In the lab, BN (P63/mmc) shows a band gap of 5.97 eV (hexagonal, single crystal). When h-BN (P63/mmc) is calculated with GW (G0W0@PBE), the calculated band-gap energy is 4.93 eV. Measurements on LiHS (phase not stated) find a formation enthalpy of -254.4 kJ/mol, or -0.8789 eV/atom. When LiHS (Pmc21) is calculated with PBEsol+D3(BJ) (remark: doubtful: it includes the strain energy of another functional's geometry), the formation energy is -0.85 eV per atom. We ran MACE-MPA-0 (machine-learned potential) on ScGaP2 (P3m1) (at 6 GPa) and found that its volume is 21.7 Å³ per atom. We ran DFT (PBE) on Fe4O3F5 (Amm2) and found that its largest atomic spin magnetic moment is 3.533 Bohr magnetons. When BiSbSeTe2 (Cm) is calculated with PBE+D3(BJ), the volume is 30.8 Å³ per atom. We ran DFT (PBEsol) on Mn3CrNaO8 (P-1) and found that its largest atomic spin magnetic moment is 2.709 Bohr magnetons. When ordered Ta0.5Nb0.5S4 (P422) is calculated with DFT (PBE), the lowest Γ-point phonon frequency excluding acoustic modes (imaginary reported as negative) is 141.7 1/cm. When Si (C2/m) (+3.6% uniaxial strain along [100]) is calculated with DFT (PBEsol), the total energy per atom referenced to zero strain is 9.654 meV/atom and the uniaxial stress σ (positive in tension) is 4.230 GPa. When MgGeN2 (R3m) is calculated with MACE-MPA-0 (machine-learned potential), the bulk modulus is 123 GPa. When Zr2SrBaO6 (Amm2) is calculated with MACE-MPA-0 (machine-learned potential), the bulk modulus is 136 GPa. We ran PBE+D3(BJ) on VSeTe (P3m1) (keeping the MoSeTe lattice) and found that its calculated band-gap energy is 0.00 eV. When VHfO4 (P-4m2) is calculated with DFT (PBE), the largest atomic spin magnetic moment is 1.038 Bohr magnetons. We ran DFT (PBEsol) on Ni2ScSi2 (I4/mmm) (keeping the LaNi2Si2 lattice) and found that its mean nearest-neighbour (NN) spacing is 2.501 Å and its average distance from the Sc site to its 18 nearest neighbors is 3.183 Å. We ran DFT (PBEsol) on TiPbO2S (Pmm2) (at a pressure of 9 GPa) (remark: doubtful: the gap is so narrow that the bands may be crossed or inverted) and found that its calculated lowest direct bandgap is 0.090 eV. We ran vdW-DF-cx on AlBN2 (Amm2) (at 1 GPa) and found that its volume is 10.0 Å³ per atom. When ScY2NaS4 (C2/m) is calculated with PET-MAD-S 1.6 (machine-learned potential), the volume is 20.5 Å³ per atom.